Computed values

MoNb2NiTi2 (P4mm, #99) / PET-OMat-S (machine-learned potential) / volume 16.0 Å³ per atom
Pt4Sb4Zr3 (I-42m, #121), neutral zirconium-site vacancy (V_Zr) (site 2 of 2), periodic cell with 33 atoms / HSE06 / computed widest gap near the Fermi level 0.815 eV / computed gap between filled and empty levels 0.000 eV
rock-salt scandium monosulfide (Fm-3m, #225), tantalum-on-scandium substitution (Ta_Sc), sublattice concentration 1/16 / PET-MAD-S 1.6 (machine-learned potential) / substitution energy 3.30 eV
Ge3O8Ti (Pmmm, #47) / r2SCAN+D3(BJ) / computed widest gap near the Fermi level 1.849 eV / computed gap between filled and empty levels 1.849 eV
Ba2Sr7 (P-31m, #162), neutral interstitial hydrogen (H_i), periodic cell with 27 atoms / r2SCAN (remark: doubtful: the moment doesn't fit the electron count, so bands are partly filled on this k-mesh) / net spin moment of the cell 2 μB / largest spin moment on one atom 0.030 μB
CdHgSSe (P3m1) / PBEsol+D3(BJ) (remark: doubtful: it includes the strain energy of another functional's geometry) / energy of formation -0.37 eV per atom
As3Au4Ba2PSr2 (C2, #5) / r2SCAN / energy of formation -0.96 eV per atom
MoRh4 (I4/m, #87), (110) surface, 12.8 Å thick / r2SCAN / work function 4.51 eV
PdSi2Zr2 (Immm, #71), (100) surface, 5.7 Å thick / HSE06 / work function 3.82 eV
Cu2IrSc4Zn (R-3m, #166), (10-10) surface, 6.6 Å thick / rev-vdW-DF2 / work function 3.54 eV
cadmium oxide (P3m1, #156) / r2SCAN+D3(BJ) / computed gap between filled and empty levels 0.117 eV
AcBiNa2Se4 (P2/m, #10), neutral selenium-site vacancy (V_Se) (next to 1 Ac, 2 Bi and 3 Na), relative to the pure elements, supercell of 32 atoms / r2SCAN / defect formation energy 2.77 eV
CoFe3Mn (Imm2, #44) / PBEsol (remark: doubtful) / volume 10.2 Å³ per atom
MgCu4Bi (F-43m), Mn substituting for Cu, 1 in 16 / HSE06 / spin polarisation near the Fermi level 2.16 % / net spin moment of the cell 4.597 μB / largest spin moment on one atom 4.414 μB
Cl6IrMgRb (P312, #149), neutral native rubidium interstitial (Rb_i), relative to the pure elements, supercell of 27 atoms / r2SCAN / defect formation energy -0.79 eV
CHf6N7Zr2 (Pmmm, #47), phosphorus-on-nitrogen substitution (P_N) (site 5 of 5), sublattice concentration 1/14 / SevenNet-l3i5 (machine-learned potential) / substitution energy 2.40 eV
CrB-type HfAl (Cmcm), (110) surface, 6.2 Å film / PBEsol / work function 3.45 eV
CuInO3 (R3m, #160) / HSE06 / density of states within about 0.2 eV of the Fermi level 0.068 states/eV per atom
Ga3InSe3Te (Cm, #8) / rVV10 / volume 28.6 Å³ per atom
ScSiTe3 (P-31m, #162), two-dimensional crystal, number of layers: 2 / HSE06+D3 / cleavage energy 0.21 J/m²
F6SrVZn (P312, #149) / r2SCAN / mean electron mass 0.57 electron masses
ordered Mg0.5Zn0.5O (Pmma, #51), (100) surface, 14.8 Å thick / HSE06 / electron affinity 2.05 eV
CuLa2Si (R3m, #160) / HISS / computed band gap 0.00 eV
C5Hf8N3 (R-3m, #166) / r2SCAN / lattice constant a 6.505 Å / lattice constant c 15.94 Å
LaO2 (Immm, #71), barium-on-lanthanum substitution (Ba_La), sublattice concentration 1/10 / AM05 (remark: doubtful: the moment doesn't fit the electron count, so bands are partly filled on this k-mesh) / net spin moment of the cell 0.556 μB / largest spin moment on one atom 0.034 μB
AuPtSn2Sr, (100)-oriented film, ~9 Å thick, indexed on the ordered crystal's axes / r2SCAN / work function 4.00 eV
α-N2SZr2, (11-20) surface, 7.2 Å thick / HSE03 / electron affinity 3.06 eV
CoFe2Pt3 (Cmmm, #65), (010) surface, 5.7 Å thick / PBEsol / surface energy 2.56 J/m²
YSc2Pd3 (P4/mmm), (110) surface, 9.4 Å film / PBEsol / surface energy 1.21 J/m²
B4Co2Ta (Immm, #71), (001) surface, 6.2 Å thick / v2-sregTM / density of states within about 0.2 eV of the Fermi level 0.678 states/eV per atom
LiCNS (Pnma) / GW (G0W0@r2SCAN) / computed widest gap near the Fermi level 6.286 eV / computed gap between filled and empty levels 6.286 eV
Hf3Si2 (P4/mbm), Al substituting for Si, 1 in 12 / r2SCAN / density of states within about 0.4 eV of the Fermi level 0.628 states/eV per atom